When KCaBr2Cl (space group Cmcm) is calculated with HSE, the calculated minimum direct band gap is 6.00 eV and the calculated electronic band gap Eg with SOC included is 5.88 eV.
We ran r²SCAN on Ni7InSb2 (space group I4/mmm) and found that its formation enthalpy is 0.0 eV atom⁻¹.
We ran r²SCAN on Ca8InGa2 (space group C2/m) and found that its elastic shear modulus is 18.1 GPa, its modulus of elasticity is 44.5 GPa, its Poisson's ratio σ is 0.23, its D_calc is 2.73 g/cm³, its hydrostatic bulk modulus is 26.9 GPa and its universal anisotropy index (5G_V/GR + KV/KR − 6) is 0.80.
We ran r²SCAN on BaScPuO6 (space group P-31c) and found that its electron mass m* in the basal (ab) plane is 23 m_0 and its me* along c is 27 m_0.
When La4Co7Ge6 (space group Im-3m) is calculated with r²SCAN, the formation enthalpy is -0.3 eV atom⁻¹.
When MgRhZn2 (space group I4/mmm) is calculated with r²SCAN, the elastic shear modulus is 46.1 GPa, the modulus of elasticity is 123 GPa, the Poisson's ratio σ is 0.33, the D_calc is 7.51 g/cm³, the hydrostatic bulk modulus is 121 GPa and the universal anisotropy index (5G_V/GR + KV/KR − 6) is 3.4.
When Ru4Al13 (space group C2/m) is calculated with r²SCAN, the mean atomic volume is 15 Å^3/atom.
When Sr3Al2Bi4 (space group C2/c) is calculated with r²SCAN+rVV10, the electron density-of-states effective mass is 0.53 m_0, the effective density of states for electrons at T = 300 K is 9.8e+18 cm⁻³, the energy distance from the lowest conduction band to the next is 0.14 eV, the mh is 0.19 m_0, the density of states effective mass of holes is 0.24 m_0 and the valence band effective density of states Nv at 300 K is 3e+18 cm⁻³.